{"compound": "Σ99 (771)[1-10] symmetric tilt grain boundary in diamond-cubic Si", "method": "DFT-PBEsol", "remark": "not checked against measurements; a lower structure may exist; may depend on the cell's size", "work of separation [J/m²]": 2.88}
{"compound": "Σ5 (001) twist grain boundary in fluorite NiSi2", "method": "DFT-PBEsol", "remark": "not checked against measurements; a lower structure may exist", "work of separation [J/m²]": 2.71}
{"compound": "Σ3 (110)/(114)[1-10] asymmetric tilt grain boundary in fluorite CoSi2", "method": "RPBE", "remark": "not checked against measurements; may include another fault beside the boundary; a lower structure may exist; may not be converged; may depend on the cell's size", "work of separation [J/m²]": 2.43}
{"compound": "symmetric Σ21 (42̄1) [112̄] tilt boundary in FCC Ir", "method": "DFT-PBEsol", "remark": "not checked against measurements", "work of separation [J/m²]": 4.92}